{"compound": "ilmenite-type ZnTiO3", "space_group": "R-3", "method": "HSE", "calculated largest gap near EF [eV]": 4.771, "calculated occupied-unoccupied gap [eV]": 4.771, "observed": "band gap 3.06 eV"}
{"compound": "As2HgSn", "space_group": "No. 122", "system": "neutral arsenic antisite on the mercury site (AsHg), supercell size: 32 atoms", "method": "r2SCAN+rVV10", "calculated occupied-unoccupied gap [eV]": 0.000}
{"compound": "Al2VO5", "space_group": "Cmcm", "system": "(001) surface, 4.8 Å film", "method": "r²SCAN", "surface formation energy [J/m2]": 1.7}
{"compound": "Y4SiSeS2", "space_group": "P2/m", "method": "DFT-LDA", "average DOS within approximately ±0.4 eV of the Fermi level [states/eV per atom]": 0.344}
{"compound": "Mg14CuBi", "space_group": "P-6m2", "method": "r²SCAN", "average DOS within approximately ±0.4 eV of the Fermi level [states/eV per atom]": 0.387}
{"compound": "CoNi2Si4V2", "space_group": "No. 156", "method": "GGA-PBEsol", "cell length a [Å]": 3.765, "c-axis length [Å]": 9.689}
{"compound": "FeIrRhSc", "space_group": "No. 216", "method": "N12", "average DOS within approximately ±0.4 eV of the Fermi level [states/eV per atom]": 1.031, "spin polarisation of the electronic states near the Fermi level [%]": -64.12, "largest local spin magnetic moment μ_spin [μB]": 3.059}
{"compound": "CaF6Ti(001) slab", "space_group": "No. 225", "system": "12.3 Å thick film", "method": "r²SCAN", "CBM depth below vacuum [eV]": 4.6}
{"compound": "AcITl", "system": "neutral iodine monovacancy (VI) in a sheet, supercell size: 24 atoms", "method": "GGA-PBEsol", "net spin magnetisation per cell [μB]": 1, "largest local spin magnetic moment μ_spin [μB]": 0.061}
{"compound": "CdF6Zr(001) slab", "space_group": "No. 225", "system": "8.4 Å thick film", "method": "r2SCAN+rVV10", "CBM depth below vacuum [eV]": 3.9}
{"compound": "CeCoSi2", "space_group": "Cmcm", "system": "Ga substituting for Si (3-fold site), 1 in 16", "method": "SOGGA", "substitution energy E_sub [eV]": 0.7}
{"compound": "rock-salt ScS", "space_group": "Fm-3m", "system": "Na substituting for Sc, 1 in 16", "method": "r²SCAN", "average DOS within approximately ±0.4 eV of the Fermi level [states/eV per atom]": 0.490}